| formula | symmetry | case | method | remark | electron work function [eV] | observed |
|---|---|---|---|---|---|---|
| Hf1 Mn1 Rh1 Ti1 | - | slab cut parallel to the (110) plane, ~9 Å thick, outermost Mn replaced by Co | HISS | - | 4.37 | - |
| TiTaMo2 | Cmcm | (010) surface, 8.9 Å film | r²SCAN | - | 4.62 | - |
| hcp Ba | P6₃/mmc, #194 | (101̄0)-oriented surface, slab thickness = 15.0 Å | GGA-PBEsol | - | 2.44 | Ba (Im-3m): work function = 2.52 eV (thermionic) |
| tetragonal Nb1 Pd7 | I4/mmm, #139 | (100)-oriented surface, slab thickness = 3.9 Å | r²SCAN | - | 4.88 | - |
| cubic Al1 Co2 Mn1 | Fm3̄m, #225 | (110)-oriented surface, slab thickness = 8.0 Å | r²SCAN | doubtful | 4.72 | - |
| Ti7Mn2 | C2/m | (001) surface, 17.9 Å film | LDA | - | 3.53 | - |
| triclinic Al4 Cu7 Ga1 | P1̄, #2 | (001)-oriented surface, slab thickness = 6.3 Å | GGA-PBEsol | - | 4.58 | - |
| monoclinic Nb2 Te3 | C2/m, #12 | (100)-oriented surface, slab thickness = 12.4 Å | LDA | - | 4.76 | - |
| tetragonal Cu1 Sc1 Zr4 | P4/mmm, #123 | (101)-oriented surface, slab thickness = 12.3 Å | HSE06 | - | 3.26 | - |
| Pt5Al | C2/m | (100) surface, 22.9 Å film | r²SCAN | - | 5.35 | - |
| tetragonal Cu2 Ta1 Zn3 | P4/mmm, #123 | (110)-oriented surface, slab thickness = 8.0 Å | r2SCAN+SOC | - | 4.44 | - |
| OsAl | - | (110) film, about 11 Å thick, with Ru for the outermost Os | OFR2 | - | 4.71 | - |
| tetragonal Co5 Cr1 Ga4 | P4/mmm, #123 | (101)-oriented surface, slab thickness = 8.3 Å | HSE06 | doubtful | 4.17 | - |
| hexagonal Pt1 Te1 | P6₃/mmc, #194 | (101̄0)-oriented surface, slab thickness = 14.6 Å | GGA-PBEsol | - | 4.69 | - |
| cubic O6 Pt1 Ra2 Sr1 | Fm3̄m, #225 | (110)-oriented surface, slab thickness = 12.1 Å | r²SCAN | - | 4.41 | - |
| trigonal Co2 Ni1 Si3 | P3̄m1, #164 | (112̄0)-oriented surface, slab thickness = 7.8 Å | r2SCAN+rVV10 | - | 4.94 | - |
| tetragonal Al1 Cu1 La1 Si2 | I4̄m2, #119 | (100)-oriented surface, slab thickness = 8.1 Å | HSE06 | - | 3.77 | - |
| Rh4PdAl5 | P4/mmm | (110) surface, 6.3 Å film | SG4 | - | 4.74 | - |
| tetragonal Ag1 In1 Y4 | P4/mmm, #123 | (110)-oriented surface, slab thickness = 5.0 Å | r²SCAN | - | 3.15 | - |
| monoclinic Ge3 Mo1 Si1 W1 | Cm, #8 | (010)-oriented surface, slab thickness = 8.2 Å | GGA-PBEsol | - | 4.78 | - |
| SrMg2InGe | I4mm | (100) surface, 6.8 Å film | GGA-PBEsol | - | 3.55 | - |
| tetragonal Fe3 Ni1 Pt2 | P4/mmm, #123 | (110)-oriented surface, slab thickness = 11.2 Å | GGA-PBEsol | - | 4.99 | - |
| cubic Ir1 Mg1 Ru1 Ta1 | F4̄3m, #216 | (110)-oriented surface, slab thickness = 6.6 Å | HSE06 | doubtful | 4.39 | - |
| BaPt4Al4 | I4/m | (101) surface, 8.2 Å film | BEEF-vdW | - | 4.14 | - |